O interstitial in an amorphous ZrO2 stack between TiN(001) electrodes with 5.2 nm⁻² excess O, 1.7 Å from the electrode's outer plane at interface 2, 8.6×10¹³ per cm² | r2SCAN meta-GGA (remark: one site in one model; includes a wider rearrangement of the stack; not checked against measurements) | E^f at E_F of the metal electrode, vs. O2 molecules -1.63 eV